{"formula": "MgHN", "sg": "Ama2", "xc": "mBEEF", "formation enthalpy [eV/atom]": -0.71}
{"formula": "Hf2NiC", "sg": "Cmcm", "xc": "PBEsol", "density of states within about 0.2 eV of the Fermi energy [states/eV per atom]": 0.430, "modulus of rigidity (Hill average) [GPa]": 92.30, "VRH-averaged elastic modulus E [GPa]": 238.9, "Voigt-Reuss-Hill Poisson ratio ν_VRH": 0.294, "polycrystalline longitudinal elastic wave velocity v_l [km/s]": 5.016, "transverse acoustic velocity v_T in polycrystalline form [km/s]": 2.710}
{"formula": "LiWF6", "sg": "Fm-3m", "case": "Br substituting for F, 1 in 24", "xc": "r2SCAN", "remark": "doubtful: it includes the strain energy of another functional's geometry", "ΔE_sub [eV]": 2.90}
{"formula": "Sn3Si3CGe5", "sg": "Cm", "case": "neutral Sn vacancy (next to 1 C), 36-atom supercell, referenced to the pure elements", "xc": "PBEsol", "energy of formation [eV]": 2.18}
{"formula": "Mg5Y3", "sg": "Cmmm", "case": "Li substituting for Mg (site 3 of 3), sublattice concentration 1/20", "xc": "HSE06", "ΔE_sub [eV]": 0.44}
{"formula": "Sr2Pt4Ga3As", "sg": "C222", "case": "Co substituting for Pt (site 1 of 3), sublattice concentration 1/12", "xc": "r2SCAN", "remark": "doubtful: the cells may differ in a second way, such as a distortion that only some of them made, so their differences needn't come from the stated change", "density of states within about 0.4 eV of the Fermi energy [states/eV per atom]": 0.387}
{"formula": "FeNiGa2", "sg": "P4/mmm", "case": "Ru substituting for Fe, sublattice concentration 1/8", "xc": "r2SCAN+rVV10", "remark": "doubtful: the cells may be in different spin or electronic states, so their differences needn't come from the stated change", "ΔE_sub [eV]": -2.11}
{"formula": "MgCo4Ga3", "sg": "R-3m", "xc": "PET-OMat-S (machine-learned potential)", "softest optical mode frequency at q = 0 (negative if unstable) [1/cm]": 125.2}
{"formula": "In2Al2P3Sb", "sg": "R3m", "case": "Te substituting for Sb, sublattice concentration 1/4", "xc": "r2SCAN", "unit-cell parameter a [angstrom]": 4.101, "unit cell dimension c [angstrom]": 41.17, "mean distance between the dopant and its 4 nearest neighbours [angstrom]": 2.794, "volumetric strain based on volume per atom [%]": -0.145}
{"formula": "Ca2HgI4", "sg": "R-3m", "xc": "rVV10", "C13 [GPa]": 8.84, "C33 [GPa]": 19.64, "C44 [GPa]": 6.60, "Voigt-Reuss-Hill Poisson ratio ν_VRH": 0.277}
{"formula": "CaTl2Br4(100)", "sg": "C2/m", "case": "12.2-Å-thick slab", "xc": "LDA", "conduction band minimum below the vacuum level [eV]": 3.22}
{"formula": "zinc-blende BP", "sg": "F-43m", "case": "Cu substituting for B, 1 in 27", "measured": "undoped BP (zinc blende, F-43m): band gap 2.0 eV", "xc": "LDA", "theoretical largest E_g near the Fermi energy [eV]": 0.674, "theoretical HOMO-LUMO gap [eV]": 0.000}
{"formula": "ScHfIrCu(110)", "sg": "F-43m", "case": "11.4-Å-thick slab", "xc": "r2SCAN+D3(BJ)", "E_surf [J/m2]": 1.97}
{"formula": "Mg4In3Ga2", "sg": "C2/m", "xc": "HSE06", "remark": "doubtful: it includes the strain energy of another functional's geometry", "formation enthalpy [eV/atom]": -0.08}
{"formula": "Cd8S6TeSe", "sg": "Pm", "xc": "r2SCAN", "electron band mass [m0]": 0.13}
{"formula": "Y4PtAl3", "sg": "Pmm2", "case": "neutral Al vacancy (site 1 of 3), calculated in a cell of 32 atoms", "xc": "HSE06", "density of states within about 0.4 eV of the Fermi energy [states/eV per atom]": 0.608}